r2SCAN run on O6 Sc1 Y3 (#148), Na dopant on a Sc site (site 1 of 2), 1/4 substitution finished: unit-cell edge length a = 9.470 Å, unit-cell edge length c = 11.01 Å, mean distance between the dopant and its 6 nearest neighbours = 2.263 Å, change in average atomic volume = 1.067 %
r2SCAN run on Mo7 N8 Ti1 (#187), C dopant on a N site (site 4 of 4), doped with 12.5% carbon finished: unit-cell edge length a = 2.856 Å, unit-cell edge length c = 22.71 Å, mean distance between the dopant and its 6 nearest neighbours = 2.162 Å, change in average atomic volume = 0.899 %
r2SCAN run on delafossite silver indium oxide, Te dopant on an Ag site, doped with 14.3% tellurium finished: unit-cell edge length a = 3.282 Å, unit-cell edge length c = 19.18 Å, mean distance between the dopant and its 2 nearest neighbours = 2.174 Å, change in average atomic volume = 1.066 %
PBEsol run on Co4 Ir1 Pt1 (#5) finished: unit-cell edge length a = 4.464 Å, b-axis lattice constant = 7.739 Å, unit-cell edge length c = 4.415 Å, mass per unit volume = 14.39 g/cm^3, average nearest-neighbour interatomic distance = 2.516 Å, mean interatomic distance between platinum and its 12 nearest neighbouring atoms = 2.577 Å
r2SCAN run on Al2 Bi1 Pd9 (#123), Ni dopant on a Pd site (site 1 of 4), 1/36 substitution finished: unit-cell edge length a = 3.950 Å, unit-cell edge length c = 11.77 Å, mean distance between the dopant and its 12 nearest neighbours = 2.838 Å, change in average atomic volume = -0.611 %
r2SCAN run on Ni1 O6 Pb2 Pt1 (#146) (remark: not the ground state) finished: unit-cell edge length a = 5.567 Å, unit-cell edge length c = 13.91 Å
r2SCAN run on Zr2Zn3Ga3 (Pmmm), Si substituting for Ga (next to 2 Ga, 6 Zn and 4 Zr), 1 in 12 finished: unit-cell edge length a = 3.989 Å, b-axis lattice constant = 4.021 Å, unit-cell edge length c = 8.154 Å, mean distance between the dopant and its 12 nearest neighbours = 2.844 Å, change in average atomic volume = -0.480 %
r2SCAN run on 4H-Ge (P63/mmc), Cr substituting for Ge (site 2 of 2), 1 in 32 finished: unit-cell edge length a = 4.006 Å, unit-cell edge length c = 13.16 Å, mean distance between the dopant and its 4 nearest neighbours = 2.453 Å, change in average atomic volume = 0.328 %